At the HSE06 hybrid DFT level, the S_O-V_Ga complex in beta-Ga2O3 (space group C2/m) (on the Ga site with 4 O neighbours at a mean 1.84 Å and the O site with 3 Ga neighbours at a mean 1.87 Å, net spin 0 μB at charge +1 and 1 μB at charge 0) (remark: one charge is never the lowest (negative U); the same atoms are lower as another defect; it has rearranged away from the named sites; the host also self-traps holes; such energies were too low in their lab check) shows a vertical emission energy if radiative (hole capture at charge 0) of 1.08 eV.